| Formula | Space group | Theory | Calculated band gap [eV] |
|---|---|---|---|
| LaNbN₂ | No. 62 | r2SCAN | 0.00 |